Calculated properties

| Compound | Symmetry | System | Method | Remark | Result |
|---|---|---|---|---|---|
| an isolated pair of neutral Zn and Nb atoms | - | lowest electronic state found, spin-unrestricted | scalar-relativistic CCSD(T) | unlike r2SCAN's | net number of unpaired electrons at 1.4 Å 3 |
| Au | Fm-3m | - | r²SCAN | not checked against measurements | bulk ballistic conductance per unit area along [011] at room temperature 0.902 ×10¹⁵ S/m² |
| gas-phase reaction Al(CF3)Cl2 → Al(CF3)Cl + Cl | - | - | a collision-limit estimate on CCSD(T)//PBE0-D3(BJ) | not checked against measurements | upper limit of log10 k∞ (k∞ in s⁻¹) at 200 °C -36.5; upper limit of log10 k∞ (k∞ in s⁻¹) at 300 °C -27.2; upper limit of log10 k∞ (k∞ in s⁻¹) at 400 °C -20.7 |
| Si-O scission by HF(aq) in Si(OH)3-OGa(OH)2(H2O) (Ga silicate cluster) | - | microsolvated by 3 extra waters, 1 mol/L etchant, associative route | PBE0-D3(BJ)/SMD//B3LYP-D4 | this method missed its lab check; includes the metal's uptake of water; the metal may hold too few waters; forms with a further bridge, which can be much lower, were left out | Gibbs free energy of the reactant complex relative to the separated reactants at 25 °C -16.9 kJ mol⁻¹; Gibbs free energy of the first transition state (Si-F bond formation) relative to the separated reactants at 25 °C 33.9 kJ mol⁻¹; relative free energy ΔG of the adduct IM1 at 25 °C (separated reactants taken as zero) 30.1 kJ mol⁻¹; Gibbs free energy change from the isolated reactants to the second transition state (involving 2 H transfers) at 25 °C 37.5 kJ mol⁻¹; ΔG(separated reactants → adduct Int2) at 25 °C 3.0 kJ mol⁻¹; free energy of the third transition state (Si-O bond breaking) with respect to the isolated reactants at 25 °C 18.6 kJ mol⁻¹ |